DFT results

Formula  Symmetry  Method  Volume [Å³ per atom]
Fe2ZnGa  I4/mmm  PBEsol  12.3